Calculated properties

r²SCAN on HSE06 geometries predicts that a Nb_Zr center in monoclinic zirconium oxide (P21/c) (charge 0, spin 1/2, about C1 symmetry, nucleus: Zr with 7 O at 2.04 to 2.28 Å, 3.32 Å from the atom with the most spin) has an integrated spin magnetization in the atom's Voronoi volume of 0.001 electrons.

harmonic transition-state theory on r²SCAN+rVV10//rev-vdW-DF2 gives CH2CHCH(a) → CHCHCH(a) + H(a) on the Ir(100) facet (remark: the same calculation in rev-vdW-DF2 missed its lab check on barriers) a log10 of the forward rate constant in s⁻¹ at 200 °C of 13.0, a log10 of the forward rate constant in s⁻¹ at 300 °C of 13.0, a log10 of the forward rate constant in s⁻¹ at 400 °C of 13.0 and a log10 of the reverse rate coefficient in s⁻¹ per surface site at 300 °C, for unit coverages of the reacting species of 6.8.

harmonic transition-state theory on RPBE//rev-vdW-DF2 gives dissociation of adsorbed CO2 into CO* and O* on the Ni/Si-terminated (111) surface of NiSi at a CO precoverage of 8.6 nm⁻² (lateral cell area: 1.16 nm²) (remark: the layer rearranges into a higher form than its reference, and a lower one may exist; the surface itself rearranges) a log10 of the reverse rate coefficient in s⁻¹ per surface site at 300 °C, for unit coverages of the reacting species of 6.0.

HSE06 on r²SCAN geometries gives an O atom (bonded to 3 In and 1 Zn; 3.49 Å from the defect) at an O vacancy holding one H (charge -1; as H on metal; the missing O was bonded to 3 In; nearest metals In at 2.0 Å, In at 2.1 Å, In at 2.3 Å, In at 3.1 Å and In at 3.3 Å) in amorphous multicomponent oxide with In, Ga and Zn cations in a mole ratio of 4:1:1 (remark: such values missed their lab check; a learned potential made the glass; metals trap two of the electrons, and in HSE06 such forms are almost never as stable as charge +1; includes a lasting rearrangement of the glass; the sign means little, as η is near 1) a ¹⁷O quadrupole coupling constant (C_Q) of -3.36 MHz.

r2SCAN gives a Co_Zn center in ZnO (zinc(II) oxide) (μ_tot(q = +1) = 4 μB, μ_tot(q = 0) = 3 μB) (remark: from an extrapolated curve; such barriers missed their lab check, and real ones can be far lower) a Marcus electron-capture barrier, q = +1 of 0.00 eV, a hole capture barrier E_b (classical, CCD, initial charge state q = 0) of 0.00 eV and a Marcus-theory energy barrier to hole capture, initial charge 0 of 0.00 eV.

LAK on r²SCAN geometries gives an O atom (bonded to 1 In, 2 Ga and 1 Zn at 1.99 to 2.18 Å) in amorphous multicomponent oxide with In, Ga and Zn cations in a mole ratio of 2:3:1 (pristine, quenched model 7) (remark: such values missed their lab check; a learned potential made the glass) a ¹⁷O quadrupole coupling constant (C_Q) of 3.36 MHz.

r²SCAN with semicore states gives an O atom (bonded to 2 In and 2 Ga at 1.91 to 2.26 Å) in a-InGaO (In:Ga = 2:1) (pristine, quenched model 7) (remark: such values missed their lab check; a learned potential made the glass) a ¹⁷O quadrupole coupling constant (C_Q) of -1.50 MHz.

DD-r²SCAN gives a V_Ge center in rutile germanium oxide (μ_tot(q = 0) = 2 μB, μ_tot(q = -1) = 1 μB) (remark: the same atoms are lower as another defect; such barriers missed their lab check, and real ones can be far lower) a height of the crossing point above the initial-state minimum in the configuration coordinate diagram, electron capture at q = 0 of 0.25 eV, a Marcus electron-capture barrier, q = 0 of 0.36 eV, a hole capture barrier E_b (classical, CCD, initial charge state q = -1) of 0.44 eV and a Marcus-theory energy barrier to hole capture, initial charge -1 of 0.18 eV.

r²SCAN+rVV10//rev-vdW-DF2 predicts that SiHI2 adsorbed on Ru/Si-terminated CsCl-type RuSi(110) precovered with 10.3 Si per nm² (0.97 nm² cell) (remark: the same calculation in rev-vdW-DF2 missed its lab check on clean surfaces) has a formation energy referenced to gas-phase HI, SiH4 and H2 of -2.65 eV and a coverage-induced change in adsorption energy from the clean surface (positive if weaker) of 0.99 eV.

binary-encounter-Bethe (BEB) theory on G0W0 levels//ωB97X-D3(BJ) predicts that gaseous SiEt(NMe2) (name: (dimethylamido)(ethyl)silicon) (remark: not checked against measurements) has a total ionization cross section at an incident electron energy of 10 eV of 0.670 Å², a total ionization cross section at an incident electron energy of 12 eV of 1.58 Å², a total ionization cross section at an incident electron energy of 15 eV of 3.52 Å², a total ionization cross section at an incident electron energy of 20 eV of 7.73 Å², a total ionization cross section at an incident electron energy of 30 eV of 13.6 Å² and a total ionization cross section at an incident electron energy of 50 eV of 17.9 Å².

HISS predicts that N substituting for O near the a-HfO2/a-InGaZn4O7 interface (z = 2.7 Å into amorphous InGaZn4O7, with z = 0 at interface 1) (remark: one site in one model; one charge is only metastable; the glass itself may hold the carrier; includes a wider rearrangement of the stack; an unsure charge correction; its depth differs with its charge; the same calculation in HSE06 missed its lab check) has a (+3/+2) charge transition level above the a-InGaZn4O7 VBM of 3.52 eV.

r²SCAN+rVV10 predicts that an orthorhombic (Pca2_1) Hf0.5Zr0.5O2(001) ferroelectric capacitor with O-terminated RuO2(100) electrodes at zero bias (8 cation planes thick, ordered alloy, rutile RuO2 strained to fit the film, abrupt single-domain model, polarization counted from cubic fluorite, with 1/2 O removed and 1/2 F added for each outermost cation at its top interface, polarized toward the top interface) (remark: not checked against measurements; an electrode reconstructed) has a polarisation perpendicular to the film for its central atomic structure at E = 0, relative to Fm-3m fluorite of 38.9 μC cm⁻², a dielectric displacement at the film centre of 35.2 μC cm⁻² and a mid-film strain along the film normal, referenced to bulk with identical in-plane lattice constants of 0.3 %.

r²SCAN+rVV10 on r²SCAN geometries gives one excess W atom in methyl-terminated silicate glass (SiCOH) having 2 methyl groups per 3 Si atoms (in charge state 0, mean value across supercells) (remark: not checked against measurements; the glass is a bond-switching model; an electronic state is unsure; a saddle is unconfirmed; a lower path may be missing; charge or spin leaves the guest in some cells) an activation barrier for moving 10 Å from the ground-state site of 5.38 eV.

PBEsol predicts that the band of the bend of OH bonded to Ga (mixed with the rock of CH3 bonded to Si; the lower in wavenumber of 2 such; 2 modes per cell) at the reacting site after the step O-H* + SiMe3(NMe2) → O-SiMe3* + HNMe2 on GaAs(110) surface with each top-layer Ga capped by one OH and each top-layer As by one H (A_cell = 1.4 nm²) (remark: not checked against measurements; the product may have lower forms; rough, from few k-points) has an in-plane IR intensity per cell (x + y) of 270 km/mol.

PBEsol gives N-doped Pca2₁ Hf0.5Zr0.5O2 with N substituting on 3.12% of the anion sublattice and compensating O vacancies on 1.56% of O sites (film orientation (001), biaxial strain -2%, alloy model: one Hf16Zr16O61N2 SQS, domain state: single, tensor axes: 1 = long axis, 3 = P direction from the fluorite reference) (remark: not checked against measurements; functionals disagree widely) an effective piezoelectric coefficient d33,f of a clamped film along the film normal of -1.22 pm/V.

B3LYP-D4/C-PCM predicts that the second intermediate in the aqueous cleavage of the Ge-N bond of GeF3-NH2 (a cluster model of the oxidised surface of a nitride of Ge) by OH⁻ (3 further explicit waters, etchant at 1 mol/L, associative path; at this point: adduct) has a Ge(central)–N(leaving) bond length of 1.899 angstrom.

r2SCAN predicts that a Co_Y center in cubic yttrium(III) oxide (Ia-3) (lowest-energy structure taken separately for each charge) (remark: not checked against measurements) has a relaxation volume in charge state 0 of -12.2 Å³.

HISS gives an Al_i center in AlN (aluminium nitride) (spin state with total moment 1 μB for defect charge 0 and 0 μB for defect charge -1, metastable form of the defect at charge 0) a mass-weighted displacement ΔQ between charge states 0 and -1 of 5.71 amu^½ Å and a peak atomic displacement for the 0/-1 charge-state pair of 0.57 angstrom.

LAK on r²SCAN geometries gives an O atom (bonded to 3 In and 1 Zn; 3.60 Å from the defect) at an O vacancy holding one H (charge +1; as H on metal; the missing O was bonded to 3 In and 1 Zn; nearest metals In at 2.0 Å, In at 2.3 Å, Zn at 2.6 Å, In at 2.7 Å and In at 3.6 Å) in amorphous In-Zn oxide (In:Zn = 1:3) (remark: such values missed their lab check; a learned potential made the glass) a ¹⁷O quadrupole coupling constant (C_Q) of -1.77 MHz.

DD-PBE0 on HSE06 geometries predicts that a W_C center in cubic diamond (carbon) (charge +1, spin 1/2, about D2d symmetry, nucleus: C with 4 C at 1.53 to 1.55 Å, 4.38 Å from the atom with the most spin, mean of 8 alike) has a ¹³C isotropic hyperfine parameter a_iso of 1.29 MHz, a dipolar ¹³C hyperfine coupling constant T (A∥ = a_iso + 2T) of 0.23 MHz and an integrated spin magnetization in the atom's Voronoi volume of 0.000 electrons.

LAK on r²SCAN geometries predicts that O-doped cubic BN (F-43m) with 3.12% of the N sites substituted (2.7×10²¹ cm⁻³) (periodic charge-neutral doping, pristine r2SCAN lattice constants, SOC not included) (remark: the same calculation in HSE06 missed its lab check) has a computed energy gap change due to doping, between the band edges of host character of -0.040 eV.

r²SCAN+rVV10 predicts that the reaction Si-H* + Sn(iPr)(NMe2)3 → Si-Sn(iPr)(NMe2)2* + HNMe2 (ligand exchange on a hydrogen-ended surface) on Si(100)-(2×1):H (one H per dimer atom) (lateral cell size 1.18 nm²) has a ΔZPE (adsorbed reactants → transition state) of -0.04 eV, a ZPE correction to the TS energy (relative to separated reactants) of -0.03 eV, a change in zero-point energy upon adsorption, before any reaction of 0.00 eV and a zero-point contribution to the reaction energy, with reactants and products each at infinite separation of 0.09 eV.

r2SCAN gives an O atom (bonded to 3 Ga; 3.23 Å from the defect) at an O vacancy (charge 0; the missing O was bonded to 2 Ga and 1 Zn; nearest metals Ga at 1.5 Å, Ga at 1.6 Å, Zn at 3.3 Å, Ga at 3.3 Å and Ga at 3.5 Å) in amorphous Ga-Zn oxide (Ga:Zn = 2:1) (remark: not checked against measurements; a learned potential made the glass; with the core hole its sign may differ) an initial-state O 1s core-level shift (CLS) from the mean O binding energy in the defect-free film of -0.24 eV and an initial-state ΔBE(O 1s) vs. the same atom without the defect of -0.22 eV.

r²SCAN-D4//ωB97X-D3(BJ) gives the gas-phase dissociative electron attachment e⁻ + Ti(CH2tBu)Cl3 → Ti(CH2tBu)Cl2⁻ (rearranged) + Cl (remark: not checked against measurements) a thermochemical threshold at 0 K of 3.05 eV.